Computed values

When the reaction O-H* + Ru(acac)2(CO)2 → O-Ru(acac)(CO)2* + Hacac (Ru(acac)2(CO)2 = bis(acetylacetonato)dicarbonylruthenium) on a-Al2O3 with an OH site density of 7.2 sites/nm² (2.22 nm² cell, gas at 10 Pa) is calculated with transition-state theory on ωB97M-V//r²SCAN+rVV10 (remark: r2SCAN+rVV10 missed its lab check on sticking probabilities; one patch of a glass that a learned potential made; the slab has a lower form), the Arrhenius activation energy for reaction from the adsorbed state (250 °C) is 1.77 eV, the log10 of the rate constant from the adsorbed state in s⁻¹ at 250 °C is -2.9, the common logarithm of the rate coefficient for the reverse process (per second) at 250 °C is 5.8 and the lg of the reactive collision probability at the surface at 250 °C is -11.5. When bis(ethylcyclopentadienyl)ruthenium adsorbed on a full inhibitor layer of pyrrole (bound by pyrrole → C4H4N* + ½ H2; 3.9 per nm²) on bare (100) face of TiN (1.78 nm² cell) is calculated with optB88-vdW//r²SCAN+rVV10 (remark: not checked against measurements; its electronic state is in doubt), the molecular adsorption energy (negative if bound) is -0.87 eV. We ran transition-state theory on r²SCAN+rVV10 on the reaction O-H* + Hf(MeCp)2Me2 → O-Hf(MeCp)Me2* + MeCpH (Hf(MeCp)2Me2 = dimethylbis(methylcyclopentadienyl)hafnium) at a full inhibitor layer of acetylacetone (enol) (bound by Hacac + OH* → C5H7O2* + H2O; 3.3 per nm²) on a-HfO2 with an OH site density of 6.7 sites/nm² (1.19 nm² cell, gas at 10 Pa) (remark: not checked against measurements; from a constrained structure, not a true saddle; one patch of a glass that a learned potential made; the final products' energy is unknown; with estimated vibrations) and found that its log10 of the net turnover frequency in s⁻¹ at 150 °C, neglecting competing reactions is -51.9, its log10 of the net turnover frequency in s⁻¹ at 250 °C, neglecting competing reactions is -42.5 and its log10 of the net turnover frequency in s⁻¹ at 350 °C, neglecting competing reactions is -36.1. We ran transition-state theory on rev-vdW-DF2//r²SCAN+rVV10 on the reaction Ru(PhEt)(Et-chd·H)* + H2 → RuH(PhEt)* + Et-chd·H2 on hydroxylated monoclinic ZrO2(-111), with 4.5 bridging OH per nm², carrying the product of O-H* + Ru(PhEt)(Et-chd) → O-Ru(PhEt)(Et-chd·H)* (1.33 nm² cell, gas at 10 Pa) (remark: not checked against measurements; a lower path may exist; its electronic state is in doubt; the saddle may be that of another motion; with estimated vibrations) and found that its log10 of the net turnover frequency in s⁻¹ at 150 °C, neglecting competing reactions is -11.4, its log10 of the net turnover frequency in s⁻¹ at 250 °C, neglecting competing reactions is -8.3, its log10 of the net turnover frequency in s⁻¹ at 350 °C, neglecting competing reactions is -6.1 and its log10 of the net turnover frequency in s⁻¹ at 450 °C, neglecting competing reactions is -4.6. We ran transition-state theory on r²SCAN+rVV10 on the reaction Hf(NEtMe)4 → C12H31HfN4* + H* (by C-H scission; Hf(NEtMe)4 = tetrakis(ethylmethylamido)hafnium) at a full inhibitor layer of butanethiol (bound by BuSH → C4H9S* + ½ H2; 6.1 per nm²) on clean (110) facet of W (1.48 nm² cell, gas at 10 Pa) (remark: not checked against measurements; from a constrained structure, not a true saddle; with estimated vibrations) and found that its Arrhenius activation energy for reaction from the adsorbed state (250 °C) is 6.01 eV, its log10(A / s⁻¹) for the reaction from the adsorbed state at 250 °C is 9.4, its log10 of the rate constant from the adsorbed state in s⁻¹ at 250 °C is -48.5 and its lg of the reactive collision probability at the surface at 250 °C is -64.3. When the reaction O-H* + Ru(EtCp)2 → O-Ru(EtCp)* + EtCpH (Ru(EtCp)2 = bis(ethylcyclopentadienyl)ruthenium) at a full inhibitor layer of (dimethylamino)trimethylsilane (bound by SiMe3(NMe2) + H* → SiC3H9* + C2H7N; 2.5 per nm²) on amorphous Si2N2O (1.7 NH2/nm², 3.4 OH/nm², 3.4 NH/nm²) (1.18 nm² cell, gas at 10 Pa) is calculated with transition-state theory on ωB97M-V//r²SCAN+rVV10 (remark: not checked against measurements; from a constrained structure, not a true saddle; its edge-sharing tetrahedra may be unusually reactive; one patch of a glass that a learned potential made; the final products' energy is unknown; the slab has a lower form; with estimated vibrations), the log10 of the net turnover frequency in s⁻¹ at 150 °C, neglecting competing reactions is -51.6, the log10 of the net turnover frequency in s⁻¹ at 250 °C, neglecting competing reactions is -42.0 and the log10 of the net turnover frequency in s⁻¹ at 350 °C, neglecting competing reactions is -35.5. We ran HSE06-D3(BJ)//r²SCAN+rVV10 on tricarbonyl(trimethylenemethane)ruthenium adsorbed on a full inhibitor layer of octylphosphonic acid (bound by OctPO3H2 + NH2* → PC8H18O3* + NH3; 4.3 per nm²), less one molecule per cell, on amorphous Si3N4 with surface densities of 4.3 NH2 and 4.3 NH per nm² (1.16 nm² cell) (remark: not checked against measurements; energies may be too low, as the slab itself rearranged; one patch of a glass that a learned potential made; the reference layer relaxed to a lower form; the slab has a lower form) and found that its molecular adsorption energy (negative if bound) is -0.67 eV. When the reaction Mo(PhEt)2 → Mo(PhEt)* + PhEt (Mo(PhEt)2 = bis(ethylbenzene)molybdenum) on hydrogen-terminated 4H-SiC(0001) surface with one H bonded to each topmost Si (0.98 nm² cell, gas at 10 Pa) is calculated with transition-state theory on rev-vdW-DF2//r²SCAN+rVV10 (remark: this method missed its lab check on sticking probabilities; a lower path may exist; crowded by its periodic images; on the hexagonally stacked one of this polytype's two terraces), the Arrhenius activation energy for reaction from the adsorbed state (250 °C) is 2.23 eV and the log10 of the rate constant from the adsorbed state in s⁻¹ at 250 °C is -8.4. When bis(ethylcyclopentadienyl)ruthenium adsorbed on a full inhibitor layer of (tert-butyl)(dimethylamino)dimethylsilane (bound by SiMe2(tBu)(NMe2) + H* → SiC6H15* + C2H7N; 2.1 per nm²), less one molecule per cell, on a-SiO2 with an OH site density of 4.1 sites/nm² (1.45 nm² cell) is calculated with optB88-vdW//r²SCAN+rVV10 (remark: not checked against measurements; one patch of a glass that a learned potential made; the slab has a lower form), the molecular adsorption energy (negative if bound) is -1.25 eV. We ran transition-state theory on optB88-vdW//r²SCAN+rVV10 on the reaction MoO2Cl2 → MoOCl2* + O* at a full inhibitor layer of aniline (bound by aniline → C6H6N* + ½ H2; 3.9 per nm²) on Mo(110), with half a layer of O in threefold hollows (2×1) (1.82 nm² cell, gas at 10 Pa) (remark: not checked against measurements; from a constrained structure, not a true saddle; the top may be a constrained point on the way into the layer; with estimated vibrations) and found that its Arrhenius activation energy for reaction from the adsorbed state (400 °C) is 1.15 eV, its log10 of the rate constant from the adsorbed state in s⁻¹ at 400 °C is 2.4, its common logarithm of the rate coefficient for the reverse process (per second) at 400 °C is 7.5 and its log10 of the forward turnover frequency in s⁻¹ at 400 °C, neglecting the reverse reaction is -6.3. We ran rev-vdW-DF2//r²SCAN+rVV10 on the reaction HfCl4 → HfCl4* (between the inhibitors) at a full inhibitor layer of (dimethylamino)dimethyl(octyl)silane (bound by SiMe2(nOct)(NMe2) → SiC12H28N* + ½ H2; 1.9 per nm²) on clean (0001) facet of Ru (1.57 nm² cell) (remark: not checked against measurements; the inhibitors move aside, over an unknown barrier) and found that its adsorbed-product state energy with respect to the isolated reactants is -1.92 eV. We ran transition-state theory on r²SCAN+rVV10 on the reaction Al(iBu)3 → C12H26Al* + H* (by C-H scission; Al(iBu)3 = triisobutylaluminium) at a full inhibitor layer of aniline (bound by aniline → C6H6N* + ½ H2; 5.4 per nm²) on clean (111) facet of Cu (1.48 nm² cell, gas at 10 Pa) (remark: not checked against measurements; a surface atom is drawn up, over an unknown barrier; an unconfirmed saddle; with estimated vibrations) and found that its Arrhenius activation energy for reaction from the adsorbed state (250 °C) is 2.02 eV, its log10(A / s⁻¹) for the reaction from the adsorbed state at 250 °C is 13.3, its log10 of the rate constant from the adsorbed state in s⁻¹ at 250 °C is -6.2 and its lg of the reactive collision probability at the surface at 250 °C is -20.3. We ran r²SCAN+rVV10 on the reaction O-H* + Ru(EtCp)2 → O-Ru(EtCp)* + EtCpH (Ru(EtCp)2 = bis(ethylcyclopentadienyl)ruthenium) at a full inhibitor layer of (dimethylamino)trimethylsilane (bound by SiMe3(NMe2) + H* → SiC3H9* + C2H7N; 2.7 per nm²), less one molecule per cell, on Mo native oxide, modeled as a-MoO3 with 4.1 OH/nm² (1.46 nm² cell) (remark: not checked against measurements; one patch of a glass that a learned potential made) and found that its adsorbed-product state energy with respect to the isolated reactants is -0.15 eV and its reaction energy to the fully separated products, referenced to the separated reactants is 1.39 eV. When the reaction Hf(NMe2)4 → C8H23HfN4* + H* (by C-H scission; Hf(NMe2)4 = tetrakis(dimethylamido)hafnium) at a full inhibitor layer of aniline (bound by aniline → C6H6N* + ½ H2; 3.4 per nm²), less one molecule per cell, on pristine W-terminated WC(0001) surface (0.88 nm² cell, gas at 10 Pa) is calculated with transition-state theory on optB88-vdW//r²SCAN+rVV10 (remark: not checked against measurements; crowded by its periodic images; the layer has a lower form; with estimated vibrations), the Arrhenius activation energy for reaction from the adsorbed state (250 °C) is 0.32 eV and the log10 of the rate constant from the adsorbed state in s⁻¹ at 250 °C is 5.2. We ran r²SCAN+rVV10 on H2 adsorbed on Si(100)-(2×1), with one H on each dimer atom, carrying the product of Si-H* + Ru(C6H6)(chd) → Si-Ru(C6H6)(chd·H)* (1.18 nm² cell) (remark: not checked against measurements) and found that its molecular adsorption energy (negative if bound) is -0.07 eV. When the reaction O-H* + MoCl5 → O-MoCl4* + HCl at a full inhibitor layer of 3-hexyne (bound by hexyne + H* → C6H11*; 2.7 per nm²), less one molecule per cell, on amorphous WO3 with 4.1 OH per nm² (a model of tungsten's native oxide) (1.46 nm² cell, gas at 10 Pa) is calculated with transition-state theory on rev-vdW-DF2//r²SCAN+rVV10 (remark: not checked against measurements; from a constrained structure, not a true saddle; one patch of a glass that a learned potential made; the products lie above the transition state; with estimated vibrations), the Arrhenius activation energy for reaction from the adsorbed state (400 °C) is 0.93 eV, the log10 of the rate constant from the adsorbed state in s⁻¹ at 400 °C is 7.1 and the lg of the reactive collision probability at the surface at 400 °C is -6.5. When tetrakis(dimethylamido)hafnium adsorbed on Si0.5Ge0.5(100) surface in which each Si–Ge dimer has OH on Si and H on Ge, with the OH alternating between the two sides of the row (1.22 nm² cell) is calculated with transition-state theory on HSE06-D3(BJ)//r²SCAN+rVV10 (remark: not checked against measurements; one random arrangement of the alloy), the log10 of the first-order rate constant for molecular desorption in s⁻¹ at 150 °C is 11.5.